First-principles data

Task: estimate the HSE06-D3(BJ)//r2SCAN+rVV10 with a CCSD(T) cluster correction result for the etch step (*NH)Si(CH3)3 + HCl(g) → *NH2 + SiCl(CH3)3(g) (HCl breaking the last Si-N back bond) on α-cristobalite SiO2 cut along the (101) plane and hydroxylated to 4.9 Q³ Si–OH groups per nm² (computational cell spanning 1.63 nm² in the surface plane) (remark: not checked against measurements; a proton is already shared or passed in the adsorbed state).
Answer: pre-reaction adsorption energy (negative = favorable) -0.76 eV

Q: What does r2SCAN give for a V_O–OH complex near the Si4O5N2/Si(001) interface (at a depth of 0.3 Å in amorphous Si4O5N2 from interface 1) (remark: one site in one model; a lower structure may be missing; its depth differs with its charge; the same calculation in HSE06 missed its lab check)?
A: The (0/-1) charge transition level above the Si VBM is 0.67 eV.

Q: What does r2SCAN+rVV10 give for the reaction Al-O + HCl → Al-Cl + H-O of one molecule with one Al-O bond in amorphous phase of Zr2Al2O7 (at one 1.83 Å bond picked as typical, with the attacked Al bonded to 4 O, and the leaving O to 3 Al and 1 Zr at angles of 92°, 101° and 110° to the bond, before the molecule comes) (remark: a learned potential made the glass)?
A: The net atomic charge on the attacked Al (Bader) is 2.47 e and the net Bader charge on the departing O is -1.65 e.

Q: What does r2SCAN ΔSCF on r2SCAN+rVV10 geometries give for a surface Al atom (bonded to 3 N and F; 1.8 Å below the adsorbate-free surface's top heavy atom; one of 3 alike) beside reacted SiMe3Cl (split into C3H9Si (on F) and Cl (on Al)) on AlN(0001) surface with three F atoms per four surface Al atoms (surface concentration Γ = 1.00 nm⁻²) (remark: its lab check passed, but had no case like this; the slab has an unscreened polarization field; other products may be lower)?
A: The Al 2p3/2 core-level shift from the substrate line (final-state part only) is 0.27 eV.